{"compound": "bare Rh(111)", "system": "I atom (bonded to 3 Rh of the surface) of reacted HI (split into I (on Rh) and H (on Rh)), coverage 1.01 per nm²", "method": "r²SCAN ΔSCF on r²SCAN+rVV10 geometries", "remark": "its lab check passed, but had no case like this; other products may be lower", "I 3d5/2 core-level binding energy (CLBE, Fermi-level reference, aligned to one measured peak) [eV]": 619.72}
{"compound": "pristine NiSi(010) in the Pnma setting with b as the smallest lattice parameter", "system": "I atom (bonded to Si, and to 2 Ni of the surface) of intact adsorbed SiI4, adsorbed at an areal density of 0.89/nm²", "method": "PBEsol ΔSCF on r²SCAN+rVV10 geometries", "remark": "its lab check passed, but had no case like this; the thin slab distorts; the surface is metastable, as it has a lower form; partly dissociated, with a bond stretched by over 18%; at best metastable, as a reacted form is lower", "I 3d5/2 core-level binding energy (CLBE, Fermi-level reference, aligned to one measured peak) [eV]": 619.52}